* intermetallic Pd$_{3}$CuIn$_{2}$ (#123): PET-OMat-S (machine-learned potential) ΔH$_{f}$ -0.40 eV atom⁻¹